First-principles data

When ligand dissociation (Al(CH$_3$CH(CH$_2$)CH$_3$)3Cl* → Al(CH$_3$CH(CH$_2$)CH$_3$)2Cl* + CH$_3$CH(CH$_2$)CH$_3$*) on the Al/Co termination of CoAl(110) is calculated with harmonic transition-state theory on rev-vdW-DF2 (remark: this method missed its lab check on barriers; an earlier saddle may be higher), the log10 of the forward rate coefficient in s⁻¹ at 200 °C is 7.6, the log10 of the forward rate coefficient in s⁻¹ at 300 °C is 8.6, the log10 of the forward rate coefficient in s⁻¹ at 400 °C is 9.2 and the log10 of the reverse rate constant in s⁻¹ at 300 °C, per site at unit coverages is -1.5.